DFT results

We ran DFT (PBEsol) on the band of the Si-O stretch of O bonded to Hf and Si (mixed with the Hf-O stretch of O bonded to Hf and Si; one mode per cell) at the reacting site before the step Hf-O-H* + SiCl4 → Hf-O-SiCl3* + HCl (earlier: HfCl4 binds at O-H and loses Cl as HCl, then H2O replaces the grafted group's Cl with OH, releasing HCl (three times)) on α-cristobalite SiO₂(101) surface with 4.9 single silanol groups per nm² (1.6 nm² cell) (remark: not checked against measurements) and found that its IR intensity per cell with the field normal to the surface is 180 km/mol.
When the band of the antisymmetric deformation of CH3 bonded to Si (2 modes per cell) at the reacting site after the step SiH3CH3(g) → SiH2CH3* + H* (at neighbouring atoms of two dimers in one row (bare Si and bare Ge)) on silicon (001) (clean, 2x1 reconstruction) (2.4 nm² cell) is calculated with r²SCAN+rVV10 (remark: not checked against measurements; this method's intensities are noisy on Si and Ge, and weak ones by twofold or more; the product may have lower forms), the IR intensity per cell with the field normal to the surface is 0.1 km/mol.